Within r²SCAN+U, triclinic Ca2CoPtO6 (#2) is found to have a magnitude of the spin contribution to the cobalt magnetic moment in the presence of SOC of 2.90 μB, a magnitude of the spin contribution to the platinum magnetic moment in the presence of SOC of 0.07 μB and a magnitude of the spin contribution to the oxygen magnetic moment in the presence of SOC of 0.08 μB.
monoclinic Y2Ta2C3 (#12) was studied in DFT-r2SCAN, where its plasma frequency equals 3.35 eV, its Fermi-surface rms average of v_F equals 4.37 ×10⁵ m/s, its figure of merit ρ_0λ equals 19.9 ×10⁻¹⁶ Ω m², its ħω_p,min equals 2.67 eV, its ω_p,max equals 4.08 eV and its electrical resistivity times electron mean free path (ρ·λ) for transport along the best axis equals 13.5 ×10⁻¹⁶ Ω m².
Within DFT-r2SCAN, tetragonal TiCo2Pt (#123) is found to have a magnetic moment of 0.46 Bohr magnetons per atom.
LiTaF6 (Fm-3m) was studied in DFT-r2SCAN, where its nearest-neighbour Ta–F distance equals 1.90 Å and its nearest-neighbour Li–F distance equals 2.01 Å.
monoclinic Ba3Pd2Bi4 (#12) was studied in r²SCAN+rVV10, where its cell volume per atom equals 31.5 Å³/atom.
Within DFT-HSE06, Fr3Li2F5 (Fmm2) is found to have a calculated smallest direct band-gap energy E_g,dir of 7.06 eV, a calculated electronic band gap E_g with SOC included of 6.52 eV and a calculated minimum direct band gap with spin-orbit coupling of 6.70 eV.
Within r²SCAN+rVV10, La3ZnN (R-3c) is found to have a reflectivity (450 nm) of 53 %, a reflectivity (550 nm) of 55 %, a reflectivity (633 nm) of 55 % and a reflectivity (650 nm) of 54 %.
cubic LaPt4Bi12 (#204) was studied in r²SCAN+rVV10, where its DOS(E_F) equals 0.58 per eV per atom.